Computed values

formula & symmetry & method & average volume per atom [Å³/atom] \\
\hline
ZrMoN₂ & P6̄m2 & WC & 12.7 \\